Calculated properties

bare Mo(110) versus amorphous Si3N4 with 4.3 NH2 and 4.3 NH per nm², initial uptake of MoCl5 after the inhibitor N,N-dimethylaniline (100 Pa; a layer with a one-molecule gap in each cell wherever it stays), precursor at 10 Pa; transition-state theory on rev-vdW-DF2//r2SCAN+rVV10 (no better than guessing on published processes) (remark: this method missed its lab check on sticking probabilities; first steps on ideal surfaces, not a film's selectivity; one patch of a glass that a learned potential made; the limits are for a further step that takes 1 s or no time; the slab has a lower form; this approach missed its lab check on selectivity; uptake on Mo(110) may be too high; uptake on Si3N4 may be too high); minimum log10 ratio of the uptake rate on Mo(110) to that on Si3N4 at 550 °C: 0.4; upper limit of log10 of the uptake rate on Mo(110) over that on Si3N4 at 550 °C: 1.4